Within r²SCAN, CoTi<sub>2</sub>Te<sub>4</sub> [C2/m] is found to have a quadrupole coupling size (Ti) of 10.8 MHz and a highest NQR line (Ti) of 2.30 MHz.

C<sub>6</sub>H<sub>2</sub>F<sub>4</sub> [C2/c] was studied in r2SCAN+rVV10, where its energy above hull equals 332 meV/atom, its cohesive energy equals 5.19 eV/atom and its density equals 1.96 g/cm³.

Na2TlIn6 [R-3m] was studied in r²SCAN, where its mean Bader charge (Na) equals 0.81 e, its mean Bader charge (Tl) equals -0.06 e and its mean Bader charge (In) equals -0.26 e.

Within r²SCAN, VRu<sub>2</sub>Ir<sub>6</sub> [C2/m] is found to have an interband ε2 (3 eV) of 24 and an interband ε2 (5 eV) of 8.1.

Within r2SCAN+U, LiNiInF6 [P42nm] is found to have an electrons per atom (filled shells, Ni 3d) of 8.1, a band centre from the valence band top (filled shells, Ni 3d) of -1.32 eV, an electrons per atom (filled shells, In 5s) of 0.4, a band centre from the valence band top (filled shells, In 5s) of -5.25 eV, an electrons per atom (filled shells, In 5p) of 0.5 and a band centre from the valence band top (filled shells, In 5p) of -3.68 eV.

Within r²SCAN, BiO<sub>2</sub> [R3m] is found to have a formation energy of -0.98 eV/atom.

SnTe [Cmcm] was studied in r2SCAN+rVV10, where its states at Fermi level with spin-orbit coupling equals 0.012 per eV per atom.

The 119Sn Mössbauer resonance in MgNiRhSn [F-43m] was studied in r²SCAN, where its isomer shift against CaSnO3 or SnO2 (Sn) equals 1.24 mm/s and its quadrupole splitting (Sn) equals 0.00 mm/s.